Computed values

r2SCAN+rVV10 run on α-cristobalite SiO2(101) with 4.9 single silanols per nm², loss peak (mostly the O-H stretch of weakly hydrogen-bonded OH bonded to Si; the 2nd highest in wavenumber of 3 such) in the infrared difference spectrum (after less before, reacting groups only, field normal to the surface, 20 cm-1 line width) of the step O-MoOCl3* + H2O → O-MoOCl2(OH)* + HCl (earlier: MoOCl4 binds at O-H and loses Cl as HCl), 1.6 nm² cell (remark: not checked against measurements; the product may have lower forms) finished: IR intensity loss per cell (equivalent single line of the same peak height) = 12 km/mol